DFT results

| Crystal | Symmetry | Case | Method | Result |
|---|---|---|---|---|
| Ba2AuIn4Ge3 | P-4m2 | neutral antisite indium on the barium sublattice, 30-atom cell | BEEF-vdW | average DOS within approximately ±0.4 eV of the Fermi level 0.395 states/eV per atom |
| Zr3Co2Ga4 (010) | C2/m | 8.1 Å film | DFT-PBEsol | average DOS within approximately ±0.2 eV of the Fermi level 0.834 states/eV per atom |
| PbHf3O7 | P21/m | - | DFT-r2SCAN | harmonic average of the effective mass of holes over crystal directions 2.165 m0 |
| CaCu7O12 | Im-3 | neutral nitrogen at an interstitial site, 40-atom cell | DFT-r2SCAN | average DOS within approximately ±0.4 eV of the Fermi level 0.383 states/eV per atom |